Simulation summary

a-GaZnO (Ga:Zn = 1:2), Zn atom (bonded to 4 O; 3.60 Å from the defect) at an O vacancy with one H 3.9 Å away (charge -1; as H on metal; the missing O was bonded to 1 Ga and 3 Zn; the metals nearest to the vacant site are Zn at 1.5 Å, Zn at 1.6 Å, Zn at 1.8 Å, Zn at 2.0 Å and Zn at 3.3 Å) / HSE06 on r2SCAN geometries (remark: such values missed their lab check; a learned potential made the glass; metals trap two of the electrons, and in HSE06 such forms are almost never as stable as charge +1) / ⁶⁷Zn C_Q: -22.9 MHz
a-InZnO (In:Zn = 1:2), Zn atom (bonded to 4 O; 3.34 Å from the defect) at an O vacancy (charge +2; the missing O was bonded to 2 In and 2 Zn; nearest metals Zn at 2.2 Å, In at 2.5 Å, Zn at 2.6 Å, In at 2.6 Å and Zn at 3.3 Å) / HSE06 on r2SCAN geometries (remark: such values missed their lab check; a learned potential made the glass) / ⁶⁷Zn C_Q: 23.2 MHz
amorphous In-Zn oxide (In:Zn = 1:5), Zn atom (bonded to 4 O; 2.54 Å from the defect) at an O vacancy with one H 2.2 Å away (charge -1; as H on metal; the missing O was bonded to 4 Zn; the metals nearest to the vacant site are Zn at 1.6 Å, Zn at 1.6 Å, Zn at 1.9 Å, Zn at 2.3 Å and Zn at 3.4 Å) / HSE06 on r2SCAN geometries (remark: such values missed their lab check; a learned potential made the glass; it may ionize in a larger cell; metals trap two of the electrons, and in HSE06 such forms are almost never as stable as charge +1) / ⁶⁷Zn C_Q: 24.4 MHz
a-InZnO (In:Zn = 1:3), Zn atom (bonded to 4 O; 2.75 Å from the defect) at interstitial H (charge -1; as H on metal; nearest metals In at 1.8 Å, Zn at 2.5 Å, Zn at 2.6 Å, Zn at 2.7 Å and Zn at 3.2 Å) / LAK on r2SCAN geometries (remark: such values missed their lab check; a learned potential made the glass; usually not the lowest form at this charge) / ⁶⁷Zn C_Q: -21.8 MHz
amorphous InGaZnO_x (In/Ga/Zn molar ratio 2/1/3), Zn atom (bonded to 4 O; 2.46 Å from the defect) at an O vacancy holding two H (charge +2; as one H on metal and a hydroxyl; the missing O was bonded to 3 In and 1 Zn; nearest metals In at 2.1 Å, In at 2.1 Å, Zn at 2.5 Å, In at 2.6 Å and Zn at 3.2 Å) / HSE06 on r2SCAN geometries (remark: such values missed their lab check; a learned potential made the glass; the sign means little, as η is near 1) / ⁶⁷Zn C_Q: 19.2 MHz
a-InZnO (In:Zn = 2:1), Zn atom (neighbours O at 1.92, 1.93, 1.93 and 2.25 Å; nearest metal In at 3.23 Å; 2.86 Å from the defect) at interstitial H (charge +1; as a hydroxyl; nearest metals In at 2.5 Å, In at 2.6 Å, Zn at 2.7 Å, In at 2.8 Å and Zn at 2.9 Å) / LAK on r2SCAN geometries (remark: such values missed their lab check; a learned potential made the glass) / ⁶⁷Zn C_Q: 36.5 MHz / EFG asymmetry parameter η: 0.32
a-GaZnO (Ga:Zn = 2:1), Zn atom (bonded to 4 O at 1.92 to 2.05 Å), defect-free, quenched sample 8 / LAK on r2SCAN geometries (remark: such values missed their lab check; a learned potential made the glass) / ⁶⁷Zn C_Q: 24.6 MHz
a-GaZnO (Ga:Zn = 1:5), Zn atom (with a share of the trapped electrons; neighbours O at 1.94, 1.98 and 2.46 Å; nearest metal Ga at 2.42 Å; 1.51 Å from the defect) at an O vacancy with one H 2.8 Å away (charge -1; as H on metal; the missing O was bonded to 1 Ga and 2 Zn; the metals nearest to the vacant site are Zn at 1.5 Å, Ga at 1.6 Å, Zn at 1.9 Å, Zn at 3.2 Å and Zn at 3.5 Å) / LAK on r2SCAN geometries (remark: such values missed their lab check; a learned potential made the glass; metals trap two of the electrons, and in HSE06 such forms are almost never as stable as charge +1) / ⁶⁷Zn C_Q: 24.8 MHz / EFG asymmetry parameter η: 0.05